Q: What does r²SCAN give for one hydrogen atom introduced into the amorphous W$_{2}$C structure (saddle point that sets the percolation threshold energy in one cell, nearby W at 1.76, 1.77 and 1.81 Å) (remark: a learned potential made the glass)?
A: The Bader atomic charge q(H) is -0.49 e, the approximate partial atomic volume of hydrogen is 2.7 Å³ and the maximum atomic displacement in the host (occurring for W) is 0.14 Å.

Task: estimate the ωB97M-V/SMD//B3LYP-D4 with no outer waters result for aqueous-phase [Ti(C$_{6}$H$_{4}$O$_{2}$)(H$_{2}$O)$_{4}$]+ (octahedral, doublet, ligand bound by 2 phenolic O; ligand, in any protonation state: catecholate).
Answer: intrinsic atomic orbital partial charge on titanium 1.41 e, total IAO partial charge on catecholate -1.17 e, average H2O ligand charge (IAO) 0.19 e, most positive IAO partial charge among the hydrogen atoms 0.444 e and N$_{α}$ − N$_{β}$ on Ti 0.98

Q: What does ωB97X-D3(BJ) give for an intermediate in the insertion AlF$_{3}$(g) + SiHCl(g) → Al(SiHClF)F$_{2}$(g) (S = 0, old bonds retained and new bonds formed, not on the reaction path)?
A: The ΔS(298 K, 1 bar) relative to separated reactants is -152.6 J/(mol K), the Al–H distance for the extra bond between the two reactants is 1.70 Å, the order of the additional aluminum-hydrogen bond between the two reacting species from Mayer analysis is 0.48 and the Hirshfeld fragment charge (first reactant) is -0.09 e.

Task: estimate the LAK on r2SCAN geometries result for a Ga atom (bonded to 4 O; 2.91 Å from the defect) at an O vacancy holding two H (charge 0; as two H on metals; the missing O was bonded to 2 In and 1 Ga; nearest metals Ga at 2.0 Å, In at 2.0 Å, In at 2.2 Å, Ga at 3.2 Å and Ga at 3.4 Å) in a-InGaZnO (In:Ga:Zn = 3:2:1) (remark: such values missed their lab check; a learned potential made the glass).
Answer: ⁷¹Ga quadrupolar coupling constant C_Q 23.5 MHz

Task: estimate the RPBE result for RuAl(110)/SiO$_{2}$(0001) coincidence interface (α-quartz, O-terminated), Cl on Al site (1.26 nm² of interface per solute atom, surface cell ratio 10:6, relative rotation 0°, residual SiO$_{2}$ strain 1.1% / -1%) (remark: not checked against measurements; an idealized interface, with no sites tried inside the SiO2; the partner has distorted; the host has moments that may be an artifact; the interface was relaxed in a higher electronic state; the solute relaxes over 1 Å off that site).
Answer: min E$_{seg}$ vs. substitutional solute in bulk RuAl (E$_{seg}$ < 0: segregation favored) -4.14 eV

Task: estimate the LDA + Landauer transport result for the Mn-decorated Σ13(431)/[$\bar{1}$11] STGB in bcc-Mo (substitutional at Mo site, 0.99 solute atoms/nm²) (remark: the same calculation in r2SCAN missed its lab check on pure metals' clean boundaries; what a magnetic solute adds depends strongly on the functional; the functionals differ on the solute's moment; may not be converged; its magnetic state is unsure).
Answer: RA_doped − RA_clean 0.003 fΩ m², resistance-area product 0.760 fΩ m², mean electron reflection probability 48.5 % and G/A (Landauer) 0.6390 ×10¹⁵ S/m²

Q: What does r2SCAN+rVV10 give for the etch step Cl2(g) → 2 Cl (near the surface, with no covalent bond to it), with none of the surface's bonds parted (the first reaction of Cl2 near the C-C dimer bond of (*C)2(*CH)CH) on diamond(100)-2×1 with two H per surface dimer, one on each atom (surface area of 1.01 nm² per cell) (remark: not checked against measurements; its electronic state is in doubt)?
A: The ΔE from the separated reactants to the product is 1.02 eV.

Q: What does GGA-PBEsol give for the band of the O-H stretch of OH bonded to Hf and two Zr (one mode per cell) at the reacting site after the step O-HfCl3* + H2O → O-HfCl2(OH)* + HCl (earlier: HfCl4 binds at O-H and loses Cl as HCl) on hydroxylated ($\bar{1}$11)-oriented monoclinic ZrO$_{2}$ surface with 4.5 × 10¹⁴ bridging OH/cm² (in-plane cell area of 1.3 nm²) (remark: not checked against measurements; the product may have lower forms)?
A: The infrared intensity I$_{⊥}$ (per cell, field perpendicular to the surface plane) is 11 km/mol.

Task: estimate the r²SCAN result for an O atom (bonded to 1 Ga and 3 Zn; 3.39 Å from the defect) at an O vacancy holding two H (charge +2; as one H on metal and a hydroxyl; the missing O was bonded to 4 Zn; nearest metals Zn at 1.9 Å, Zn at 1.9 Å, Zn at 2.3 Å, Zn at 2.9 Å and Zn at 3.1 Å) in amorphous gallium zinc oxide with an atomic Ga:Zn ratio of 1:5 (remark: not checked against measurements; a learned potential made the glass; without the cell's charged background, about 0.2 eV higher per unit of positive charge; with the core hole its sign may differ).
Answer: initial-state O 1s binding energy relative to the average for oxygen in the defect-free film 0.41 eV and O 1s BE shift (initial state only, same atom, defective minus pristine) 0.08 eV

Task: estimate the r2SCAN+rVV10 result for a shorted capacitor of polar (Pca21) Hf0.5Zr0.5O2 (001) on Ti-ended TiN(111) and under Ir(111) (8 cation planes thick, ordered alloy, rock-salt TiN and fcc Ir strained to fit the film, abrupt single-domain model, polarization counted from cubic fluorite, polarized away from the top interface, planes counted from the interface that the polarization points away from) (remark: not checked against measurements; the top electrode is strained by up to 6.9%; the film became distorted at an interface).
Answer: average atoms-in-molecules (AIM) charge per cation in cation layer 1 2.59 e, average atoms-in-molecules (AIM) charge per cation in cation layer 2 2.67 e, average atoms-in-molecules (AIM) charge per cation in cation layer 3 2.67 e, average atoms-in-molecules (AIM) charge per cation in cation layer 4 2.67 e, average atoms-in-molecules (AIM) charge per cation in cation layer 5 2.67 e and average atoms-in-molecules (AIM) charge per cation in cation layer 6 2.65 e

Task: estimate the r²SCAN result for an interstitial hydrogen atom (H$_\text{i}$) in ZrSiO$_{4}$ (I4$_{1}$/amd, no. 141) (N↑ − N↓ equivalent to 1 μB at q = 0 and 0 μB at q = -1, higher-lying local minimum at q = 0) (remark: one charge is never the lowest (negative U); this method missed its lab check).
Answer: acceptor ionization energy (0/1-) 2.58 eV and trap depth E$_{c}$ − E$_{t}$ (0/1-) 2.65 eV

Task: estimate the r2SCAN+rVV10 result for an N atom (in NH2; bonded to 2 H, and to 2 Zn of the surface) of the adsorbed product of the step OH* + NH3 → NH2* + H2O on hydroxylated (0001) slab of wurtzite ZnO (bridging OH: 5.6 nm⁻²) (adsorbed at a surface density of 0.92 × 10¹⁴ per cm²) (remark: the slab has an unscreened polarization field; the product may have lower forms).
Answer: interatomic distance between bonded N and H atoms 1.02 Å, d$_{min}$(N_ads–Zn_surf) 2.03 Å, maximum bond length r$_{max}$(N–Zn_surf) 2.08 Å and perpendicular height above the outermost heavy atom of the adsorbate-free substrate 0.3 Å

Task: estimate the r²SCAN result for O_i at the SiO$_{2}$/Al$_{0.25}$Ga$_{0.75}$N interface for both polarities of Al$_{0.25}$Ga$_{0.75}$N (2.4 Å into the Al0.25Ga0.75N from interface 2, the N face, (000-1), of Al0.25Ga0.75N against SiO2, bonded to 2 Al + 2 Ga at charge +2, bonded to 2 Al + 1 Ga at charge -2) (remark: one site in one model; shallow levels aren't counted; includes a wider rearrangement of the stack; the defect moves or rebonds away from this site).
Answer: q(E$_{F}$ = E$_{VBM}$), Al$_{0.25}$Ga$_{0.75}$N 2 e and charge state with the lowest formation energy for E$_{F}$ at the CBM of Al$_{0.25}$Ga$_{0.75}$N -2 e

Q: What does harmonic transition-state theory on optB88-vdW//rev-vdW-DF2 give for the reaction Co(tmeda)(CH3)Cl* + H* → Co(tmeda)Cl* + CH4* on Al/Co-terminated CoAl(110) (tmeda: tetramethylethylenediamine) (remark: the same calculation in rev-vdW-DF2 missed its lab check on barriers; the path's real top is probably higher; only an estimate, as no saddle converged; further bonds break past the saddle)?
A: The log10(k$_{f}$/s⁻¹) at 200 °C, per site at unit coverages is 2.1, the log10(k$_{f}$/s⁻¹) at 300 °C, per site at unit coverages is 4.3, the log10(k$_{f}$/s⁻¹) at 400 °C, per site at unit coverages is 5.8 and the log10 of the reverse rate constant in s⁻¹ at 300 °C, per site at unit coverages is -3.2.

Q: What does rev-vdW-DF2 give for SiIN(C(CH$_{3}$)(NCH(CH$_{3}$)$_{2}$))(CH(CH$_{3}$)$_{2}$) adsorbed on the (110) surface of CoSi$_{2}$ terminated by both Co and Si?
A: The Bader charge on the adsorbate (net) is -0.25 e, the adsorbate-induced work function change, one adsorbate per 1.62 nm² is -1.07 eV and the highest harmonic vibrational frequency of the adsorbate is 3127 cm^-1.

Task: estimate the RPBE ΔSCF on r2SCAN+rVV10 geometries result for a surface Ni atom (bonded to 5 Si, and to Ta of the adsorbate; 0.2 Å below the adsorbate-free surface's top heavy atom) beside intact adsorbed TaF5 on pristine NiSi(010) in the Pnma setting with b as the smallest lattice parameter (adsorbed at a surface density of 0.89 × 10¹⁴ per cm²) (remark: its lab check passed, but had no case like this; the thin slab distorts; the surface is metastable, as it has a lower form; partly dissociated, with a bond stretched by over 18%; its calibration, in a metal, may not carry over; at best metastable, as a reacted form is lower).
Answer: binding energy of the Ni 2p3/2 photoemission line (zero at the Fermi level, calibrated using one measured line) 853.83 eV